According to r²SCAN+rVV10, a face-centered cubic Rh(100)/rhombohedral KLaO₂(101̄4) stack has a d_min (film–substrate) of 2.09 Å and an interface dipole potential step ΔV of 3.15 eV.
At the r²SCAN+rVV10 level, R-3m RbLaO2(10-14) on P42/nmc HfO2(100), fit 2 shows a work of separation W_sep of 1.70 J/m², a d_min (film–substrate) of 2.12 Å and an interface dipole potential step ΔV of -3.10 eV.
At the r²SCAN+rVV10 with HSE06 band edges level, Sn(100) on SnO2(100) (rutile structure) shows a barrier height Φ_Bn of -0.761 eV.
At the r2SCAN level, Si₂C₂H₃Cl₅ [P1̄] shows a minimum matching area on Si(111) within 2% lattice mismatch of 193 Å² and a strain ε at the optimal simple lattice match with Si(111) of 13.7 %.
At the r²SCAN+rVV10 level, a trigonal NiTe₂(0001)/B2 TmTl(110) stack, fit 2 shows a work of separation W_sep of 1.53 J/m², a d_min (film–substrate) of 2.91 Å and a Φ(NiTe₂) − Φ(TmTl) of 0.778 eV.
At the r²SCAN+rVV10 level, a cubic Ir(111)/trigonal La₂O₃(0001) stack, fit 2 shows a d_min (film–substrate) of 2.10 Å and an interface dipole potential step ΔV of 1.65 eV.
According to r²SCAN+rVV10, a cubic Mo₃Si(111)/hexagonal Hf₂S(0001) stack has a work of separation W_sep of 4.87 J/m², a d_min (film–substrate) of 2.63 Å and a Φ(Mo₃Si) − Φ(Hf₂S) of 0.0269 eV.
According to r2SCAN, Zr₂GeTe [R3m] has a first-stage gravimetric Mg uptake capacity of 1.6 %.
According to r2SCAN, Al₃Be in contact with a-SiO₂ (remark: a learned potential made the glass) has an effective work function of the metal on the dielectric of 3.85 eV, an electrode work function (WF) after interface cleavage of 4.12 eV and an unrelaxed W_ad of 0.890 J/m².
At the r²SCAN+rVV10 with HSE06 band edges level, P-3m1 ZrSe2(0001) on R-3m Al4C3(0001) shows a hole barrier from ZrSe₂ into Al₄C₃ of -0.224 eV and an electron barrier from Al₄C₃ into ZrSe₂ of -1.52 eV.
At the r²SCAN+rVV10 level, Mo(110) on ZnGa2O4(001) (spinel structure) shows an equilibrium interface separation d_eq of 1.88 Å.
According to HSE06 with r²SCAN's spin-orbit shift, a bilayer with YOI on top of BiOBr has a calculated bandgap of BiOBr of 3.08 eV and a calculated bandgap of YOI of 4.44 eV.